Calculated properties

ZnFeTi (space group P3m1), double counting: fixed, bands: r2scan, kelvin: 600 by r²SCAN+DMFT at 600 K with a fixed double counting, paramagnetic → PM-state E_gap (DMFT) 0.0 eV, largest persistent on-site moment along one axis in the paramagnetic DMFT solution 0.73 μB, maximum instantaneous local moment along a single axis (DMFT) 1.93 μB
Cr4Hf (space group P4/nmm), double counting: fixed, bands: r2scan, kelvin: 600 by r²SCAN+DMFT at 600 K with a fixed double counting, paramagnetic → PM-state E_gap (DMFT) 0.0 eV, mass enhancement m*/m from DFT+DMFT 1.27, Sommerfeld constant per formula unit calculated within DMFT 18.3 mJ/(mol K²), largest persistent on-site moment along one axis in the paramagnetic DMFT solution 0.33 μB, maximum instantaneous local moment along a single axis (DMFT) 2.02 μB